Simulation summary

PBE0@PBE run on 4H-silicon carbide finished: calculated band-gap energy = 3.8 eV [experimental value: band gap = 3.26 eV (4H, below 5 K)]
DFT (PBEsol) run on TiP2S6 (space group Fdd2), neutral S vacancy (V_S) (site 2 of 3), vs. pure elements, 36 atoms/cell finished: defect formation enthalpy ΔH_f = 1.3 eV
DFT (r2SCAN) run on aluminum nitride, (110) thin film, ca. 11 Å thick, outermost aluminum exchanged for boron finished: electron affinity = 5.0 eV
DFT (PBE) run on MnTe (space group P63/mmc), (11-20) surface, 8.4 Å film (remark: not the ground state) finished: work function φ = 4.6 eV [experimental value: MnTe (P63/mmc): work function = 5.14 eV (film, UPS)]
DFT (r2SCAN) run on orthorhombic zinc monoantimonide (001) surface, 8.1 Å thick film finished: electron affinity = 4.0 eV
optB88-vdW run on HfZrPtS6, sheet finished: ionisation energy = 6.6 eV
DFT (PBEsol) run on GeSi3C (space group P1), S substituting for C (next to 3 Ge and 1 Si), 1 in 6 finished: substitution energy E_sub = -0.6 eV
DFT (PBEsol) run on ordered Ga0.5Al0.5N (space group R-3m), substitutional C on the N site (C_N) (next to 6 Al), doped with 6.25% carbon finished: a-axis length = 2.928 Å, lattice constant c = 28.91 Å, average distance from the dopant site to its 6 nearest neighbors = 2.065 Å, relative change in volume per atom = 1.058 %
DFT (PBE) run on t-hafnia (100) surface, 8.8 Å thick film finished: ionisation energy = 5.2 eV
LAK run on B1 zirconium nitride, substitutional C on the N site (C_N), doped with 25% carbon finished: density of states N(E) averaged over approximately E_F ± 0.4 eV = 0.280 states/eV per atom
TPSS run on Sn3Si5GeC9 (space group P31m) (remark: doubtful: it includes the strain energy of another functional's geometry) finished: E_f = 0.2 eV atom⁻¹
EAM (force field) run on MoFePt2 (space group P4/mmm) finished: lowest zone-center optical phonon frequency (negative if imaginary) = 69.65 cm^-1
DFT (PBEsol) run on RhPb2 (space group I4/mcm) finished: density of states N(E) averaged over approximately E_F ± 0.2 eV = 0.567 states/eV per atom
PBE+D3(BJ) run on WMoSe2Te2 (space group P3m1), neutral Cu in an interstitial position (Cu_i), cell size N_atoms = 24 finished: maximum host-atom displacement = 0.252 Å
DFT (LDA) run on α-tin monoxide, ultrathin sheet, N = 2 layers finished: cleaving energy = 0.6 J/m²
MACE-MPA-0+D3(BJ) (machine-learned potential) run on Ca2TiSnO6 (space group R3) finished: E_f = -2.9 eV atom⁻¹